A complex of W substituting for Hf and Si substituting for Hf in baddeleyite-type hafnium oxide (charge 0, spin 1, about C1 symmetry, nucleus: O with 1 W at 2.03 Å and 2 Hf at 2.05 to 2.14 Å, 2.03 Å from the atom with the most spin) was studied in hybrid DFT (HSE06), where its ¹⁷O HFC principal value A_ii (lowest in magnitude) equals 0.21 MHz, its principal component of A(¹⁷O) with the second-largest magnitude equals 1.17 MHz, its largest-magnitude principal value of the ¹⁷O hyperfine tensor equals -6.98 MHz and its core-polarization contribution to the ¹⁷O isotropic hyperfine coupling constant equals 0.87 MHz.
Hg substituting for Al in sapphire (alumina) (charge 0, spin 1/2, about C1 symmetry, nucleus: O with 3 Al at 1.87 to 2.02 Å and 1 Hg at 2.20 Å, with the most spin) was studied in hybrid DFT (HSE06), where its ¹⁷O HFC principal value A_ii (lowest in magnitude) equals -10.9 MHz, its principal component of A(¹⁷O) with the second-largest magnitude equals -11.1 MHz, its largest-magnitude principal value of the ¹⁷O hyperfine tensor equals -139 MHz and its core-polarization contribution to the ¹⁷O isotropic hyperfine coupling constant equals 35.9 MHz.